DFT results

monoclinic BF2LiO (space group #9); PBE; E_f: -2.76 eV atom⁻¹